Calculated properties

Q: What does r²SCAN give for K2BeH4 [Pnma]?
A: The closest Be–H contact distance is 1.45 Å and the closest K–H contact distance is 2.69 Å.

Q: What does r2SCAN+U shifted to the HSE06 gap give for Sr7CaMn5Ti3O24 [Cm]?
A: The refractive index for 589 nm light polarised parallel to the c-axis is 2.65, the n_b(589 nm) is 2.77 and the RI at 589 nm (along a) is 2.78.

Q: What does r²SCAN give for Ba2CeTa2N6 [I4/mmm]?
A: The Pugh's ratio B/G is 1.99, the longitudinal wave speed c_L is 5.23 km/s, the v_t is 2.87 km/s, the mean sound velocity v_m is 3.20 km/s, the θ_Debye is 379 K and the lower limit of lattice thermal conductivity is 0.97 W/m·K.

Task: estimate the r²SCAN result for Cs3LiP2O7 [C2221].
Answer: energy separation between the two highest valence bands 0.00 eV